Simulation summary

m-hafnia, Rh(Hf), net spin moment: 2 μB for charge +1, 1 μB for charge 0 by r²SCAN (remark: the spin is unsure; such energies were too low in their lab check) → vertical optical emission energy, conduction band to defect, charge +1 before capture 3.38 eV
wurtzite GaN (P63mc), Si on N's site, net spin 0 μB at charge +5 and 1 μB at charge +4 by HSE (remark: it has rearranged away from the named sites; one charge is never the lowest (negative U); the same atoms are lower as another defect; an unsure charge correction; such energies were too low in their lab check) → vertical optical emission energy, conduction band to defect, charge +5 before capture 1.39 eV, vertical optical transition energy for electron ionization at q = +4 3.18 eV, optical ionization energy (vertical) for hole detrapping from charge +5 1.82 eV
β-silicon nitride, As(N), N sublattice position coordinated by 3 Si atoms, mean separation 1.74 Å, total spin magnetization 1 μB (charge state +1), 0 μB (charge state 0), metastable state of the +1 defect by HISS (remark: one charge is never the lowest (negative U); such values missed their lab check) → vertical optical emission energy, conduction band to defect, charge +1 before capture 3.81 eV, vertical optical transition energy for electron ionization at q = 0 6.42 eV, vertical optical emission energy, defect to valence band, charge 0 before capture 0.20 eV, optical ionization energy (vertical) for hole detrapping from charge +1 2.82 eV